Simulation summary

r2SCAN predicts that HfNiRhIn (F-43m, No. 216) has an interband ε2 (3 eV) of 12 and an interband ε2 (5 eV) of 11.
r2SCAN+rVV10 predicts that Cs3Tl2Br7 (I4/mmm) has an elastic constant (C11) of 33.5 GPa, an elastic constant (C12) of 13.7 GPa, an elastic constant (C13) of 12.0 GPa, an elastic constant (C33) of 33.4 GPa, an elastic constant (C44) of 3.4 GPa and an elastic constant (C66) of 5.4 GPa.
r2SCAN gives TiAg9 (C2/m) a net magnetic moment of 0.00 μB per atom.
r2SCAN+U predicts that SrCoNpO5 (C2/c) has a quadrupole coupling size (Co) of 31.8 MHz and a highest NQR line (Co) of 6.80 MHz.
r2SCAN predicts that Sc3FeAl3Ge2 (P-62m) has a theoretical band gap of 0.00 eV.
r2SCAN predicts that Li3Ce2MnSe6 (C2/m, No. 12) has a formation energy of -1.61 eV per atom.
r2SCAN gives VCoPd6 (P4/mmm) a states at the Fermi level per eV per atom of its element (V 3d) of 1.33, a states at the Fermi level per eV per atom of its element (Co 3d) of 1.28 and a states at the Fermi level per eV per atom of its element (Pd 4d) of 0.81.
r2SCAN predicts that Ta6CN2 (P-31m, No. 162) has a mean Bader basin volume (Ta) of 15.1 Å³, a mean Bader basin volume (C) of 10.8 Å³ and a mean Bader basin volume (N) of 9.8 Å³.